{"formula": "isolated slab with 8 metal-atom layers built from bulk ferroelectric Pca21 HfO₂ in the (011) orientation", "case": "slab at +1.5% equibiaxial strain, polar axis along [001], coverage of 1 OH⁻ (positive face) and 1 H⁺ (negative face) per 38 Å²", "xc": "one-shot HSE06 on r2SCAN+rVV10 orbitals and geometries", "remark": "not checked against measurements; sensitive to the arrangement of H; the k-mesh can miss a band edge", "ionization potential of the positively poled surface [eV]": 7.74, "ionization energy (IE) at the face with negative polarization charge [eV]": 6.18, "E_vac − E_CBM at the positive polar face [eV]": 2.81, "electron affinity of the negative polar surface [eV]": 1.24, "calculated band gap (counting any surface states) [eV]": 4.94}
{"formula": "a free-standing (001) film of 6 cation layers cut from monoclinic (P21/c) ZrO2", "case": "with 2 × (O replaced by 2 F) on each face per 27 Å² cell", "xc": "one-shot HSE06 on r2SCAN+rVV10 orbitals and geometries", "remark": "not checked against measurements; the k-mesh can miss a band edge", "ionisation energy (mean of both faces) [eV]": 10.17, "E_ea averaged over the two sides [eV]": 4.67, "calculated band gap (counting any surface states) [eV]": 5.50}
{"formula": "isolated slab with 6 metal-atom layers built from bulk ferroelectric Pca21 Hf₀.₅Zr₀.₅O₂ in the (001) orientation", "case": "pristine surfaces, after in-plane lattice relaxation, polar axis [001], Hf and Zr occupying alternate planes, areas and face polarity assigned from the unrelaxed cut", "xc": "r2SCAN+rVV10", "remark": "not checked against measurements; the film left that phase as it relaxed, and what it became depends on the search; the k-mesh can miss a band edge", "ionization potential of the positively poled surface [eV]": 8.33, "ionization energy (IE) at the face with negative polarization charge [eV]": 8.32, "E_vac − E_CBM at the positive polar face [eV]": 3.51, "electron affinity of the negative polar surface [eV]": 3.51, "calculated band gap (counting any surface states) [eV]": 4.81}